Calculated properties

Q: What does PBEsol give for MgTi₄Co₅(112̄0) surface (R3̄m)?
A: The surface formation energy is 2.0 J/m2.

Task: estimate the r2SCAN result for ScPd₂B(101̄2) surface (P6₂22).
Answer: surface formation energy 1.9 J/m2

Task: estimate the r2SCAN+rVV10 result for CdAsP(010) surface (C2).
Answer: surface formation energy 0.8 J/m2

Q: What does r2SCAN give for CaAg₂Cd₉(110) surface (I4₁/amd)?
A: The surface formation energy is 0.7 J/m2.

Q: What does r2SCAN give for V₃Ga₂N(111) surface (P4₁32)?
A: The surface formation energy is 2.0 J/m2.

Task: estimate the r2SCAN result for BiRu₂O₆(101̄2) surface (P3̄1m).
Answer: surface formation energy 0.9 J/m2

Task: estimate the r2SCAN result for the (10-12) surface of Nb2Mn3Ni (P63/mmc).
Answer: surface formation energy 2.4 J/m2

Task: estimate the r2SCAN+rVV10 result for Fe₂AuGaTe₄(112) surface (I4̄2m).
Answer: surface formation energy 0.4 J/m2

Q: What does r2SCAN give for Ta₂SbO₆F(211) surface (Imma) (remark: perhaps lowered by a distortion)?
A: The surface formation energy is 0.5 J/m2.

Task: estimate the r2SCAN+rVV10 result for the (001) surface of CaHgZn2Te4 (I-42m).
Answer: surface formation energy 0.4 J/m2

Q: What does r2SCAN give for the (111) surface of CaHoV2O6 (Pc)?
A: The surface formation energy is 1.4 J/m2.

Task: estimate the r2SCAN result for the (211) surface of chalcopyrite MgSnAs2 (I-42d).
Answer: surface formation energy 0.7 J/m2